TaNb6In (space group Pm-3) | r2SCAN | elongation of the equilibrium shape 1 | flatness of the equilibrium shape 1 | share of the equilibrium shape on its main form of face 37.8 % | mean surface energy of the equilibrium shape 2.37 J/m² | formation energy of a 5 nm particle 0.270 eV per atom | sphericity of the equilibrium shape 0.98
SrNd2Se4 (space group I-42d) | G0W0 from r2SCAN (remark: 4f levels left out) | least direct gap by G0W0 from r2SCAN 3.06 eV | excess of the least direct gap over the band gap by G0W0 from r2SCAN 0.00 eV
spinel LiTi2O4 (space group Fd-3m) | r2SCAN | bulk modulus 140 GPa
Al2SiSe (space group I-42d) | HSE06 | computed least direct gap 1.96 eV
CuRh2O4 (space group I41/amd) | r2SCAN | shear modulus 48 GPa | Young's modulus 132 GPa
Rb3TlO3 (space group P2_1/c), oxygen vacancy defect | the study of a defect (r2SCAN, against HSE06's band edges) | mid-gap formation energy of an O vacancy at the oxygen-poor limit 0.16 eV
NdBiO2Cl2 (space group P4mm) | r2SCAN+rVV10 (remark: with most of the surface rearranged) | elongation of the equilibrium shape 1
TiS2 (space group R-3m), chlorine at the sulfur position | a hydrogen-like model (on r2SCAN+rVV10's band mass) (remark: a hydrogen-like estimate) | defect's donor level by HSE06, below the conduction-band bottom 0.00 eV | defect's deepest level by HSE06, from the nearer band edge 0.00 eV
NiZr2S4 (space group C2/m), (111)-oriented surface | r2SCAN | work function 4.43 eV
A15 Nb3Ga | r2SCAN | energy of the cheapest swap of two unlike atoms -0.09 eV
brownmillerite-type Sr2In2O5, (011)-oriented surface | r2SCAN | surface energy 1.19 J/m2
KAgSe (space group P4/nmm) | r2SCAN+rVV10 | density 4.93 g/cm³ | energy above competing phases 9 meV/atom | cohesive energy 3.05 eV/atom; vs experiment: density = 4.84 g/cm³ (PbFCl type, X-ray density, X-ray diffraction)
SrInP (space group P4/nmm) | HSE06 | computed band gap 0.00 eV
Mg2InPN4 (space group Pmn2_1) | derived from HSE06, and from the study of self-trapping (r2SCAN, with the carrier's self-interaction removed), with any spin-orbit correction | computed band gap, with any spin-orbit shift, less the depth of the self-trapped hole's level 2.65 eV
beta-Sr2GeN2 | r2SCAN | shear modulus 38 GPa | Young's modulus 96 GPa
MgZn4S5 (space group I-4) | a fit to the RPA's screening (on r2SCAN's bands) | inverse range of the screening 1.26 Å⁻¹
Ca7CoNb8F48 (space group P-1) | r2SCAN | density 3.00 g/cm³ | energy above competing phases 48 meV/atom | cohesive energy 5.29 eV/atom
Hf4TaN4 (space group I4/m), interstitial Be | r2SCAN | binding energy of one added Be atom -0.86 eV | volume that one added Be atom takes up 7.2 Å³ | change of the cell's net moment with one Be atom added 0.00 μB
Cu8Ti15SnO40 (space group P1) | HSE06 | computed band gap 3.50 eV
Zr3CuO (space group Cmcm) | r2SCAN | net moment 0.00 μB/atom
Na3Y(CO3)3 (space group Ama2) | r2SCAN+rVV10 | depth of the self-trapped hole's level 2.76 eV | hole self-trapping energy 1.13 eV
WMo7Se16 (space group Cm) | r2SCAN+rVV10 | volume 20.7 Å³/atom
Tb2Ni2Sn (space group Immm) | r2SCAN | bulk modulus 97 GPa
V8N (space group C2/m), (221)-oriented surface | r2SCAN | surface energy 2.63 J/m2
HfRhSi (space group Pnma), (013)-oriented surface | r2SCAN | work function 4.29 eV
full-Heusler Na2TlSb | G0W0 with spin-orbit coupling | computed band gap 0.38 eV
InSb3Se6 (space group P2_1/m) | HSE06 | computed band gap 0.63 eV
Mg18Hg17MnS36 (space group C2) | r2SCANh | computed band gap 2.13 eV
ZrNi4In (space group F-43m), (100) surface | RPBE (remark: on (100), N next to Zr, H to Ni) | energy of NH3's fragments side by side in RPBE -1.20 eV
Cu2Ga2TeS3 (space group C2) | r2SCAN+rVV10 | volume 20.3 Å³/atom
KPtGe2 (space group Cmcm) | r2SCAN | energy of formation -0.39 eV/atom
BiBO3 (space group P2_1/c) | DD-r2SCANH with spin-orbit coupling | computed band gap 4.84 eV